{"formula": "NiGa16Sn7O40", "sg": "Pmm2", "case": "(010) surface, no spin", "xc": "PBEsol", "specific surface energy [J m⁻²]": 0.9}
{"formula": "ZnTiN2", "sg": "Pm, no. 6", "case": "(010) surface plane", "xc": "r²SCAN+rVV10", "specific surface energy [J m⁻²]": 1.8}
{"formula": "W(N3)6", "sg": "P-3, no. 147", "case": "(11-20) surface plane", "xc": "r²SCAN+rVV10", "remark": "perhaps lowered by a distortion", "specific surface energy [J m⁻²]": 0.1}
{"formula": "Re3Si4Te3", "sg": "Im-3m", "case": "(111) surface", "xc": "r²SCAN+rVV10", "specific surface energy [J m⁻²]": 1.2}
{"formula": "MoHg7As6P6O", "sg": "P1, no. 1", "case": "(001) surface plane", "xc": "r²SCAN+rVV10", "specific surface energy [J m⁻²]": 0.3}
{"formula": "Sr2La2Mg2TaSbO12", "sg": "P21, no. 4", "case": "(001) surface plane", "xc": "r2SCAN", "specific surface energy [J m⁻²]": 1.4}
{"formula": "InI", "sg": "Cmcm, no. 63", "case": "(010) surface plane", "xc": "r²SCAN+rVV10", "specific surface energy [J m⁻²]": 0.2}
{"formula": "Li24CuZn7P4", "sg": "P3m1", "case": "(02-21) surface", "xc": "PBEsol", "specific surface energy [J m⁻²]": 0.7}
{"formula": "Ni3Ga2GeSi3", "sg": "Pmmn, no. 59", "case": "(100) surface plane, non-spin-polarized", "xc": "r2SCAN", "specific surface energy [J m⁻²]": 1.4}
{"formula": "LaCo2Al9", "sg": "I41/amd, no. 141", "case": "(210) surface plane, non-spin-polarized", "xc": "r2SCAN", "specific surface energy [J m⁻²]": 1.3}
{"formula": "HgCd7Te8", "sg": "F-43m, no. 216", "case": "(110) surface plane", "xc": "r²SCAN+rVV10", "specific surface energy [J m⁻²]": 0.4}
{"formula": "MoO3", "sg": "I-42d, no. 122", "case": "(110) surface plane", "xc": "r2SCAN", "specific surface energy [J m⁻²]": 0.4}
{"formula": "Ti2Si2SbAs", "sg": "P4mm, no. 99", "case": "(001) surface plane", "xc": "r2SCAN", "specific surface energy [J m⁻²]": 0.8}
{"formula": "ZrNbGaGe3", "sg": "C2, no. 5", "case": "(100) surface plane", "xc": "r2SCAN", "specific surface energy [J m⁻²]": 1.5}
{"formula": "Pt3Sn5Ge", "sg": "I-4m2, no. 119", "case": "(101) surface plane", "xc": "r2SCAN", "specific surface energy [J m⁻²]": 0.7}
{"formula": "K2MoO4", "sg": "C2/m, no. 12", "case": "(20-1) surface plane", "xc": "r2SCAN", "specific surface energy [J m⁻²]": 0.2}